At the rev-vdW-DF2 on r2SCAN+rVV10 geometries level, the reaction Si-CH3 + NH3 → Si-NH2 + CH4 of one molecule with one Si-CH3 bond in Si27C18O45H54 model of organosilicate glass (SiCOH) with a methyl-to-silicon ratio of 2:3 (scissile bond of 1.83 Å chosen to give a low-energy transition structure, attacked Si center bearing 3 O and 1 C, departing C bearing 3 H and 1 Si, angled 110°, 110° and 113° from that bond) (remark: the same calculation in r2SCAN+rVV10 missed its lab check on reaction energies; the glass is a bond-switching model) shows a ΔEr (free gas + empty glass → reacted glass + free gaseous byproduct, < 0 if favorable) of -0.67 eV.